Simulation summary

Task: estimate the r²SCAN+rVV10 result for an S atom (bonded to H and C, and to Ge of the surface) of intact adsorbed BuSH on bare Ge(100), with buckled dimers (p(2×2)) (coverage 0.78 per nm²).
Answer: bond distance R(S–H) 1.35 Å, bond distance R(S–C) 1.82 Å, bond length between adsorbate S and surface Ge 2.47 Å and vertical position with respect to the top non-H surface atom prior to adsorption 1.7 Å